Calculated properties

According to r²SCAN, Cs3LaNb2O8 (P-3m1) has an electron effective mass for density of states calculations of 1.7 m_e, an effective DOS N_c (T = 300 K) of 5.5e+19 cm⁻³, a gap to the next-higher conduction band of 0.00 eV, a m_h* of 5.6 m_e, a hole density-of-states effective mass of 11 m_e and a valence-band effective DOS at 300 K of 9.7e+20 cm⁻³.
According to r²SCAN, Pd8AgBi2 (C2/m) has a principal component of the electric field gradient at the silver site of -1.79 ×10²¹ V/m², an EFG asymmetry parameter η at the Ag site of 0.63, a principal component of the electric field gradient at the bismuth site of -14.2 ×10²¹ V/m², an EFG asymmetry parameter η at the Bi site of 0.43, a magnitude of C_Q(Bi) of 145 MHz and a Bi NQR frequency ν_NQR (highest line) of 23.7 MHz.
According to r²SCAN, Au6ZnGe (I4/mmm) has a mean Bader atomic volume of gold of 18.9 Å^3, a mean Bader atomic volume of zinc of 11.9 Å^3 and a mean Bader atomic volume of germanium of 14.9 Å^3.
At the r2SCAN+rVV10 level, La4P3Te (P6_3/mmc) shows a K_0 of 73 GPa.
According to r²SCAN, LaNiCuSn2 (P4/nmm) has an interband part of Im ε(ω) at a photon energy of 0.5 eV of 50, an interband part of Im ε(ω) at a photon energy of 0.75 eV of 26, an interband part of Im ε(ω) at a photon energy of 1 eV of 17, an interband part of Im ε(ω) at a photon energy of 1.25 eV of 14, an interband part of Im ε(ω) at a photon energy of 1.5 eV of 14 and an interband part of Im ε(ω) at a photon energy of 2 eV of 13.
According to r2SCAN+U, MnSc6O12 (R-3) has a spontaneous magnetization of 0.11 T.
At the r²SCAN level, Ni8Zn (I4/mmm) shows a cell volume per atom of 11 A^3/atom.
At the r²SCAN level, Sc2Zr2Ag (I4/mmm) shows a density of electronic states at ε_F of 1.36 per eV per atom.
At the r2SCAN+U shifted to the HSE06 gap level, Sr2Cu2CoAlO7 (Ima2) shows a refractive index extrapolated to infinite wavelength of 2.11, an electronic dielectric constant of 4.46, an index of refraction at 589 nm of 2.24, a static electronic birefringence of 0.192, an optical anisotropy Δn (589 nm) of 0.292 and an Abbe's number of 9.9.
At the r2SCAN+rVV10 level, ordered Cs0.5K0.5SnSb (P3m1) shows a formation enthalpy of -0.4 eV per atom.
At the r²SCAN level, LaRh4Zn8 (I4/mmm) shows a plasma frequency of 4.28 eV, a root-mean-square Fermi velocity of 5.45 ×10⁵ m/s, an electrical resistivity times electron MFP of 16.3 ×10⁻¹⁶ Ω m², a smallest principal plasma frequency of 2.88 eV, a plasma frequency along the direction where it is highest of 4.83 eV and a ρλ product along the best axis of 13.2 ×10⁻¹⁶ Ω m².
According to r²SCAN, ErNiAl2 (Cmcm) has a density of electronic states at ε_F of 0.39 per eV per atom.
According to r²SCAN, antiperovskite Mn3AgN (Pm-3m) has a mean net atomic charge of Mn from Bader analysis of 0.88 e, a mean net atomic charge of Ag from Bader analysis of -0.95 e and a mean net atomic charge of N from Bader analysis of -1.68 e.
At the r²SCAN level, Y2Pd8As (P4/mmm) shows an ε_1 at 633 nm of 4.5 and an absorptive part ε_2 of the complex permittivity for 633 nm light of 26.
According to r2SCAN+SOC, BaCa2Ti2H14 (I4/mmm) has a VB spin splitting of 0.00 meV, a linear-in-k valence-band spin-splitting parameter of 0.00 eV Å, a conduction-band spin splitting Δ_c of 0.00 meV and a spin-splitting parameter α of the conduction band of 0.00 eV Å.
According to r²SCAN, YAgHgCd (F-43m) has a number of 4d electrons per yttrium atom in filled states of 2.8, a mean energy of the filled yttrium 4d states measured from the Fermi level of -2.06 eV, a number of 4d electrons per silver atom in filled states of 9.8, a mean energy of the filled silver 4d states measured from the Fermi level of -5.03 eV, a number of 5d electrons per mercury atom in filled states of 9.9 and a mean energy of the filled mercury 5d states measured from the Fermi level of -7.77 eV.
According to HSE, MgFeAl6Si2O12(BO3)2 (Pmc2_1) has a calculated min. direct gap of 3.88 eV.
At the r²SCAN level, Mg4TiTa3N8 (R-3m) shows an ε_1 at 633 nm of 2.1 and an absorptive part ε_2 of the complex permittivity for 633 nm light of 0.52.
At the r²SCAN level, BaPdPtGa5 (Imm2) shows a density of 8.25 g/cm3.
According to r2SCAN+rVV10, ThTeS (Pnma) has a principal component of the electric field gradient at the thorium site of -6.30 ×10²¹ V/m², an EFG asymmetry parameter η at the Th site of 0.63, a magnitude of C_Q(Th) of 474 MHz, a Th NQR frequency ν_NQR (highest line) of 133 MHz, a principal component of the electric field gradient at the tellurium site of -8.46 ×10²¹ V/m² and an EFG asymmetry parameter η at the Te site of 0.16.
At the HSE level, TaIrS4 (Pmn2_1) shows a calculated min. direct gap of 1.06 eV, a bandgap calculated with spin–orbit coupling (SOC) of 0.99 eV and a calculated smallest direct gap including spin–orbit coupling (SOC) of 1.05 eV.
According to r2SCAN+rVV10, Tl4HgBr6 (P4/mnc) has a mean Bader atomic volume of thallium of 29.3 Å^3, a mean Bader atomic volume of mercury of 21.5 Å^3 and a mean Bader atomic volume of bromine of 33.7 Å^3.
At the r²SCAN level, Ba2Ge3 (Imm2) shows an orbital-resolved DOS at E_F for Ba 5d (eV⁻¹ per Ba atom) of 0.42, an orbital-resolved DOS at E_F for Ge 4s (eV⁻¹ per Ge atom) of 0.016 and an orbital-resolved DOS at E_F for Ge 4p (eV⁻¹ per Ge atom) of 0.42.
At the r²SCAN level, Pt4Cd3Al (P4/mmm) shows a volume-normalized absorption cross section of a small nanosphere in water (400–700 nm) of 21 μm²/μm³ and a volume-normalized absorption cross section of a small nanosphere in water (700–1350 nm) of 5.1 μm²/μm³.